## cubic BN, defect pair of C on the B site and C on the B site (CB–CB), charge +1, spin 1/2, about Cs symmetry, nucleus: B with 4 N at 1.55 to 1.60 Å, 2.56 Å from the atom with the most spin, mean of 2 alike
r2SCAN on HSE06 geometries results
¹¹B quadrupolar coupling constant C_Q: 0.52 MHz
net unpaired spin inside the atomic Voronoi polyhedron: 0.009 electrons